First-principles data

Compound & Symmetry & Case & Theory & Remark & Aluminum-27 A-tensor principal value closest to zero [MHz] & Intermediate-magnitude principal component of A(²⁷Al) [MHz] & Aluminum-27 A-tensor principal value with the largest magnitude [MHz] \\
\hline
rutile stannic oxide & #136 & Al$_{Sn}$–Al$_{Sn}$ complex, charge 0, spin 1, about C1 symmetry, nucleus: Al with 6 O at 1.84 to 2.12 Å, part of the defect, 2.12 Å from the atom with the most spin & HSE06 & the isotropic part lacks core polarization & -12.1 & -12.4 & -13.5 \\
wurtzite aluminum nitride & - & Pt$_{Al}$ center, charge +1, spin 1, about C3v symmetry, nucleus: Al with 4 N at 1.87 to 1.89 Å, 3.18 Å from the atom with the most spin, mean of 6 alike & HSE06 & the isotropic part lacks core polarization & 1.55 & 2.13 & 4.42 \\
α-Al2O3 & R-3c & Hf on Al's site next to a vacancy of O, charge 0, spin 1/2, about C1 symmetry, nucleus: Al with 5 O at 1.81 to 2.02 Å, 2.69 Å from the atom with the most spin & HSE06 & the isotropic part lacks core polarization & 178 & 178 & 223 \\
4H-SiC & P63mc & Al on Si's site next to B on C's site, 4H polytype, charge +1, spin 1/2, on the hexagonal site of Si and the quasi-cubic site of C, about Cs symmetry, nucleus: Al with 3 C at 1.93 Å and 1 B at 2.38 Å, part of the defect, 2.38 Å from the atom with the most spin & HSE06 & this charge is never the stable one; probably depends on the cell's size; the isotropic part lacks core polarization & -9.22 & -11.1 & -12.4 \\